Computed values

| crystal | symmetry | case | method | remark | result |
|---|---|---|---|---|---|
| diamond-cubic Ge | Fd-3m | W on Ge's site, neutral, 2 unpaired electrons | HSE06 | from a small supercell, whose images affect the defect strongly | W–Ge distance to the 4 nearest Ge neighbors 2.48 angstrom; W–Ge stretching force constant for the 4 nearest Ge neighbors 9.9 eV/Å² |
| polar Pca2₁ phase of HfO$_2$ with 6.25 cat.% Bi and compensating vacancies on 1.56% of O sites | - | fully relaxed at zero stress, one Hf$_{30}$Bi$_2$O$_{63}$ special quasirandom structure, uniform switching path that exchanges the polar and spacer layers | r²SCAN+rVV10 | - | V‡ per cation site 35.52 Å³; theoretical band gap (at the transition state) 3.16 eV |
| a-Al$_2$O$_3$ (7.2 OH/nm²) | - | reaction Mo(CO)6 → Mo(CO)5* + CO at a full inhibitor layer of pivalic acid (bound by tBuCOOH + OH* → C5H9O2* + H2O; 3.6 per nm²), less one molecule per cell,, 1.11 nm² supercell | HSE06-D3(BJ)//r²SCAN+rVV10 | not checked against measurements; one patch of a glass that a learned potential made; the slab has a lower form | transition-state level, with the zero of energy at the separated reactants 1.56 eV; E$_{TS}$ − E$_{IS}$, with the adsorbed state as initial state (IS) 2.15 eV; reaction energy to the adsorbed products, relative to the separated reactants 1.52 eV; reaction energy between isolated reactants and isolated products 1.23 eV |
| monoclinic ZrO$_2$(-111) hydroxylated to 4.5 bridged OH groups/nm² | - | Zr atom (in C9H24N3Zr; bonded to 3 N, and to 2 O of the surface) of the adsorbed product of the step O-H* + Zr(NEtMe)4 → O-Zr(NEtMe)3* + HNEtMe, at a coverage of 0.75/nm² | r²SCAN+rVV10 | the product may have lower forms | shortest Zr–N bond length 2.09 angstrom; d$_{max}$(Zr–N) 2.23 angstrom; min. Zr-O bond length (to surface) 1.91 angstrom; d$_{max}$(Zr–O_surf) 2.23 angstrom; z coordinate relative to the highest non-hydrogen atom of the slab without adsorbate 1.2 angstrom |
| LaRh$_2$P$_2$ | P4/nmm | cell and coordinates from the r²SCAN meta-GGA | r2SCAN | - | average Fermi velocity 4.13 ×10⁵ m/s |
| the reaction SiH3SiH2* → SiH3* + SiH2* on Si-terminated Mo5Si3(110) | - | - | rev-vdW-DF2 | this method missed its lab check | activation barrier relative to the adsorbed reactant 0.38 eV |
| a 3-atom Sn cluster on Ru(0001), with a quarter layer of O in hcp hollows (2×2) | - | lowest form found, unreacted with the surface | PBEsol | the same calculation in r2SCAN+rVV10 missed its lab check; the program warned about an electronic state | per-atom atomization energy of the supported cluster, to free atoms and the bare surface 4.51 eV |
| fluorosilicate glass (SiOF) with 7% F (modelled as Si36F8O68) | - | reaction Si-O + HF → Si-F + H-O of one molecule with one Si-O bond, at one 1.62 Å bond picked for a low transition state, with the attacked Si bonded to 1 F and 3 O, and the leaving O to 2 Si at an angle of 122° to the bond | r²SCAN+rVV10 | this method missed its lab check on reaction energies; the glass is a bond-switching model; the attacked bond doesn't fully break | ΔG$_{rxn}$ (25 °C, each gas at 1 bar) 0.27 eV; ΔG$_{rxn}$ (400 °C, each gas at 1 bar) 0.80 eV; ΔG$_{rxn}$ (900 °C, each gas at 1 bar) 1.47 eV |